{"compound": "Hf3Bi", "space_group": "Pm-3n", "system": "on the lattice of Nb3Bi", "method": "hybrid DFT (HSE06)", "density of states within about 0.2 eV of the Fermi level [states/eV per atom]": 0.727}
{"compound": "NaLiMgS2", "space_group": "P3m1", "method": "TASK", "calculated band gap [eV]": 5.4}